{"formula": "ferroelectric t-PbZr0.5Ti0.5O3(001) (P4mm) between (001)-oriented palladium plates with no voltage across them", "case": "16 cation planes thick, ending in (Zr,Ti)O2 below and PbO above, ordered alloy, fcc Pd strained to fit the film, single domain, polarized away from the top interface", "xc": "LDA on r²SCAN+rVV10 geometries", "remark": "not checked against measurements; an interface reacted", "normal component of the electric field within the film (negative if directed against the polarisation) [MV/cm]": -3.7}
{"formula": "a-InGaZnO4 (cooling rate 3 K/ps)", "case": "O atom (bonded to 2 Ga and 1 Zn at 1.85 to 2.04 Å), melt-quench model no. 6, without defects", "xc": "DFT-r2SCAN", "remark": "such values missed their lab check; a learned potential made the glass", "C_Q(¹⁷O) [MHz]": 4.60, "EFG asymmetry parameter η": 0.10}